{"compound": "TiPdPtCu", "space_group": "F-43m", "method": "DFT (r2SCAN)", "n(Ti 3d) per atom summed over filled states": 2.7, "normalized first moment of the occupied Ti 3d projected density of states about EF [eV]": -2.83, "n(Pd 4d) per atom summed over filled states": 9.3, "normalized first moment of the occupied Pd 4d projected density of states about EF [eV]": -3.70, "n(Pt 5d) per atom summed over filled states": 9.0, "normalized first moment of the occupied Pt 5d projected density of states about EF [eV]": -4.01}
{"compound": "Y6Ni2Al", "space_group": "Immm", "method": "DFT (r2SCAN)", "ratio of absorption cross-section to particle volume for a small sphere suspended in water at wavelengths of 400 to 700 nm [μm²/μm³]": 19, "ratio of absorption cross-section to particle volume for a small sphere suspended in water at wavelengths of 700 to 1350 nm [μm²/μm³]": 5.3}
{"compound": "Fe2IrNi", "space_group": "Cmmm", "method": "DFT (r2SCAN)", "real part of the dielectric function at 633 nm": 0.00, "imaginary permittivity ε″ at 633 nm": 39}
{"compound": "PSc2Zr", "space_group": "Cmcm", "method": "DFT (r2SCAN)", "remark": "metallic, and in good metals electrons carry most of the heat", "ratio of bulk modulus to shear modulus": 1.52, "P-wave velocity VP [km s⁻¹]": 6.39, "shear-wave speed cs [km s⁻¹]": 3.78, "Debye velocity [km s⁻¹]": 4.19, "Debye temperature (ΘD) [K]": 459, "κph,min [W/m·K]": 1.1}
{"compound": "TiNiSi-type AlPdTb", "method": "DFT (r2SCAN)", "Vzz(Pd) [×10²¹ V/m²]": 14.9, "Pd quadrupolar asymmetry parameter ηQ": 0.33, "Pd quadrupolar coupling constant CQ (absolute value) [MHz]": 238, "maximum palladium nuclear quadrupole resonance (NQR) frequency [MHz]": 69.9, "Vzz(Al) [×10²¹ V/m²]": -1.18, "Al quadrupolar asymmetry parameter ηQ": 0.52}
{"compound": "CoGa2Ni9", "space_group": "P4/mmm", "method": "DFT (r2SCAN)", "n(Ga 4p) per atom summed over filled states": 2.6, "normalized first moment of the occupied Ga 4p projected density of states about EF [eV]": -4.44}
{"compound": "Ba2Ca2SSb2", "space_group": "I4/mmm", "method": "hybrid DFT (HSE06)", "computed minimum direct energy gap [eV]": 1.09, "computed fundamental gap including spin–orbit effects [eV]": 0.88, "computed direct gap Eg,dir with spin-orbit coupling included [eV]": 0.88}
{"compound": "Pt4Sc3Zn", "space_group": "P4/mmm", "method": "DFT (r2SCAN)", "N(EF) [per eV per atom]": 0.40}
{"compound": "Ba2MoN3", "space_group": "Cmce", "method": "DFT (r2SCAN)", "orbital-resolved DOS at EF for Ba 5d (eV⁻¹ per Ba atom)": 0.45, "orbital-resolved DOS at EF for Mo 4d (eV⁻¹ per Mo atom)": 0.83, "orbital-resolved DOS at EF for N 2p (eV⁻¹ per N atom)": 0.14}
{"compound": "Nb5Ge3", "space_group": "I4/mcm", "method": "DFT (r2SCAN)", "interband imaginary permittivity ε″ at 3 eV": 17, "interband imaginary permittivity ε″ at 5 eV": 12}
{"compound": "K2(O2)Cl", "space_group": "I4/mmm", "method": "DFT (r2SCAN)", "ab-plane effective electron mass [m₀]": 10, "conduction-band effective mass along c [m₀]": 6.6}
{"compound": "Mg3Zn11", "space_group": "Immm", "method": "DFT (r2SCAN)", "ratio of absorption cross-section to particle volume for a small sphere suspended in water at wavelengths of 400 to 700 nm [μm²/μm³]": 6.8, "ratio of absorption cross-section to particle volume for a small sphere suspended in water at wavelengths of 700 to 1350 nm [μm²/μm³]": 2.1}